First-principles data

With rev-vdW-DF2, we obtain for butanal adsorbed on bare Mo(110) (0.89 intact molecules per nm²) a shortest O(adsorbate)-Mo(surface) bond length of 2.10 Å.

With r2SCAN, we obtain for interstitial H at the Σ3 (111)[1-10] symmetric tilt grain boundary in NiAl with the CsCl structure (area per solute atom of 0.57 nm²) (remark: not checked against measurements) a minimum segregation energy over all sites, referenced to an interstitial site in bulk NiAl (negative = attractive) of -0.66 eV.

Calculations on gaseous SeOBr (name: bromooxoselenium) with r²SCAN-D4//ωB97X-D3(BJ) (remark: not checked against measurements; a ground state's spin is unsure) yield an adiabatic electron affinity of 2.18 eV and a VDE of the anion of 3.79 eV.

Calculations on cubic C (No. 227) (stretched equally in all directions within (111), thickness unconstrained) with RPBE yield an average in-plane true stress at 12% biaxial strain of 80.5 GPa, an average in-plane true stress at 14% biaxial strain of 85.1 GPa, an average in-plane true stress at 16% biaxial strain of 88.0 GPa, an average in-plane true stress at 18% biaxial strain of 89.5 GPa, an average in-plane true stress at 20% biaxial strain of 89.9 GPa and an average in-plane true stress at 22% biaxial strain of 89.2 GPa.